| formula | case | theory | remark | lg(k_des/s⁻¹) at T = 200 °C | lg(k_des/s⁻¹) at T = 300 °C | lg(k_des/s⁻¹) at T = 400 °C |
|---|---|---|---|---|---|---|
| NH3 adsorbed on the Ir(100) surface | - | detailed balance with unit sticking on r²SCAN+rVV10//rev-vdW-DF2 | the same calculation in rev-vdW-DF2 missed its lab check on binding energies | -0.1 | 2.5 | 4.3 |
| CH3NCH2 adsorbed on Si-terminated Mo5Si3(110) | - | detailed balance with unit sticking on RPBE//rev-vdW-DF2 | the same calculation in rev-vdW-DF2 missed its lab check on binding energies | 6.8 | 8.8 | 10.2 |
| Rh(CH2CHCHCH2)Cp adsorbed on Rh(100) | - | detailed balance with unit sticking on r²SCAN+rVV10//rev-vdW-DF2 | the same calculation in rev-vdW-DF2 missed its lab check on binding energies; an adsorbate's ring lies on the surface, and has nearly left its metal | -32.2 | -23.4 | -17.3 |
| Hacac adsorbed on Al/Ru-terminated RuAl(110) | Hacac: acetylacetone (enol) | detailed balance with unit sticking on r²SCAN+rVV10//rev-vdW-DF2 | the same calculation in rev-vdW-DF2 missed its lab check on binding energies; the slab's lower magnetic state isn't used | -1.3 | 2.4 | 4.9 |
| SiI3N(CH3)2 adsorbate on the Si/Ti-terminated Ti5Si3(0001) facet | - | detailed balance with unit sticking on r²SCAN+rVV10//rev-vdW-DF2 | the same calculation in rev-vdW-DF2 missed its lab check on binding energies; run without spin, with rev-vdW-DF2's change with spin added; the program warned about an electronic state | -1.4 | 2.1 | 4.6 |
| Al(MeCp)I2 adsorbed on Al-terminated D023-ZrAl3(110) | - | detailed balance with unit sticking on optB88-vdW//rev-vdW-DF2 | the same calculation in rev-vdW-DF2 missed its lab check on binding energies; some starts fell apart, so it may be short-lived | -8.1 | -3.6 | -0.4 |